{"compound": "PrI₂Br", "space_group": "#63", "method": "hybrid DFT (HSE06)", "remark": "4f levels left out", "calculated least direct gap [eV]": 3.18}
{"compound": "LiV2CrH6", "space_group": "C2/m", "system": "no spin", "method": "DFT (r2SCAN)", "formation energy [eV per atom]": -0.10}